At the r²SCAN level, VMoMn2Si2 (space group P-62m) shows a magnetovolume expansion of 6.31 % and a ΣM of 1.36 %.